With r2SCAN+rVV10, we obtain for XeNO3F [P21/c] a C44 of 9.2 GPa, a C55 of 6.4 GPa, a C66 of 10.2 GPa, a C15 of 0.2 GPa, a C25 of -1.9 GPa and a C35 of -0.7 GPa. With r²SCAN, we obtain for Y3CuSe2 [C2/m, No. 12] a C44 of 49.2 GPa, a C55 of 47.6 GPa, a C66 of 37.7 GPa, a C15 of -19.6 GPa, a C25 of 18.7 GPa and a C35 of -1.3 GPa. With r²SCAN, we obtain for HfZr4Cu [P4/mmm, No. 123] a C11 of 163 GPa, a C12 of 53.9 GPa, a C13 of 87.0 GPa, a C33 of 133 GPa, a C44 of 58.6 GPa and a C66 of 29.3 GPa. With r²SCAN, we obtain for IrPtZnGa [Pmmm, No. 47] a C44 of 121 GPa, a C55 of 90.1 GPa and a C66 of 94.4 GPa. Calculations on CaCu2F6 [I4/mmm] with r²SCAN yield a C11 of 112 GPa, a C12 of 106 GPa, a C13 of 40.6 GPa, a C33 of 225 GPa, a C44 of 16.9 GPa and a C66 of 22.8 GPa. With r2SCAN+rVV10, we obtain for Ba6PdP2 [C2/m, No. 12] a C46 of 3.4 GPa. Calculations on La6BiAs2S3 [C2/m] with r2SCAN+rVV10 yield a C11 of 164 GPa, a C12 of 26.2 GPa, a C13 of 28.6 GPa, a C22 of 128 GPa, a C23 of 69.5 GPa and a C33 of 122 GPa. Calculations on Y2MgHfO6 [P2_1/c, No. 14] with r²SCAN yield a C46 of 6.3 GPa. With r²SCAN, we obtain for Zr2Mo3Cr [R-3m, No. 166] a C11 of 289 GPa, a C12 of 163 GPa, a C13 of 115 GPa, a C33 of 224 GPa, a C44 of 49.5 GPa and a C14 of 1.1 GPa. With r²SCAN, we obtain for Nb3AsSe3 [P6_3/m, No. 176] a C11 of 133 GPa, a C12 of 41.0 GPa, a C13 of 68.7 GPa, a C33 of 147 GPa and a C44 of 66.1 GPa. Calculations on BiIrO4 [C2/c, No. 15] with r²SCAN yield a C44 of 108 GPa, a C55 of 75.6 GPa, a C66 of 64.3 GPa, a C15 of -23.7 GPa, a C25 of -4.5 GPa and a C35 of -47.4 GPa. Calculations on ordered CaTe0.2Se0.8 [I4/m, No. 87] with r2SCAN+rVV10 yield a C11 of 108 GPa, a C12 of 26.2 GPa, a C13 of 17.9 GPa, a C33 of 115 GPa, a C44 of 27.1 GPa and a C66 of 35.5 GPa.